[transition-state theory on r²SCAN+rVV10] amorphous Al2O3 surface with an OH density of 7.2 nm⁻², reaction C4H11O3Si* + H* → Si(nBu)(OH)3 at a full inhibitor layer of butyltrihydroxysilane (bound by Si(nBu)(OH)3 + OH* → SiC4H11O3* + H2O; 3.6 per nm²), surface cell area 1.11 nm² (remark: this method missed its lab check on layers' densities and losses; one patch of a glass that a learned potential made; the slab has a lower form; with estimated vibrations): Arrhenius activation energy of the forward reaction (250 °C) = 0.86 eV, log10 of the prefactor of the forward reaction in s⁻¹ (250 °C) = 12.9, log10 of the rate constant of the forward reaction in s⁻¹ (250 °C) = 4.6, log10 of the reverse rate constant in s⁻¹ (250 °C) = 11.9, Arrhenius activation energy of desorption of the gaseous product (250 °C) = 1.91 eV, log10 of the prefactor of desorption of the gaseous product in s⁻¹ (250 °C) = 19.7
[HSEsol] cuprous oxide (Pn-3m), Zn dopant on a Cu site, energetically preferred configuration in each charge state (remark: the supercell may bias an open shell's anisotropy; not checked against measurements): slope of the formation energy with tensile biaxial strain in the (001) plane (charge 0, minimum over orientations) = -22 meV/%, slope of the formation energy with tensile biaxial strain in the (001) plane (charge 0, maximum over orientations) = 5 meV/%, slope of the formation energy with tensile strain under uniaxial stress along [110] (charge 0, minimum over orientations) = -13 meV/%, slope of the formation energy with tensile strain under uniaxial stress along [110] (charge 0, maximum over orientations) = 6 meV/%
[PBEsol ΔSCF on r²SCAN+rVV10 geometries] (101) surface of α-cristobalite SiO2 bearing 2.4 trimethylsiloxy and 2.4 OH groups per square nanometer, C atom (in a molecule with no bond to the surface; bonded to 3 H and C) of intact adsorbed acetic acid, surface concentration Γ = 0.61 nm⁻² (remark: not checked against measurements; one of several forms of this termination; at best metastable, as a reacted form is lower): core-level C 1s binding-energy shift (relative to C bonded to 3 H and C in gaseous AcOH) = -1.04 eV
[B3LYP-D4/C-PCM] second transition state (TS2) on the pathway in which HF2⁻ attacks Si(OSiH3)2(OH)-OH (a cluster representing SiO2) in water and breaks its Si–O bond, 3 further explicit waters, etchant at 1 mol/L, associative path; at this point: 2 H transfers: Si-O distance (bond to the leaving group) = 1.769 Å, magnitude of the imaginary frequency = 601 cm-1
[PBEsol + harmonic transition-state theory on rescaled r²SCAN geometries and vibrations] Hf (P63/mmc), N migration by the interstitial mechanism, in the fastest direction, nearly isotropic (remark: the same calculation in r2SCAN missed its lab check on diffusivities): log10 of the diffusivity in m²/s (100 °C) = -43.6, log10 of the diffusivity in m²/s (400 °C) = -26.8, log10 of the diffusivity in m²/s (800 °C) = -19.1, activation energy of diffusion (Arrhenius slope at 400 °C) = 2.78 eV, log10 of the diffusion prefactor D0 in m²/s (400 °C) = -6.0
[optB88-vdW//rev-vdW-DF2] cyclo[CH(CH2CH3)CH2CH2CH2CH2](ads) on Rh(211) (remark: the same calculation in rev-vdW-DF2 missed its lab check): adsorption energy (negative if bound) = -1.11 eV, formation energy (against CH4(g) and H2(g)) = 3.55 eV
[r²SCAN ΔSCF on r²SCAN+rVV10 geometries] bare monoclinic HfO2(001), surface Hf atom (bonded to 5 O, and to 2 O of the adsorbate; 0.9 Å below the adsorbate-free surface's top heavy atom; one of 2 alike) beside reacted O3 (split into O2 (on Hf) and O (on Hf and O)), coverage 0.95 per nm² (remark: its lab check passed, but had no case like this; the surface is metastable, as it has a lower form; other products may be lower; less sure for a transition metal in a compound): core-level Hf 4f7/2 binding-energy shift (relative to the substrate's own line) = 0.06 eV, initial-state part of the Hf 4f7/2 shift (relative to the substrate's own line) = -0.06 eV, final-state (screening) part of the Hf 4f7/2 shift (relative to the substrate's own line) = 0.12 eV
[ωB97M-V//ωB97X-D3(BJ)] gas-phase dissociation Si(SiMe3)Cl2⁺ → SiCl2⁺ + SiMe3 (remark: not checked against measurements): dissociation energy at 0 K = 4.70 eV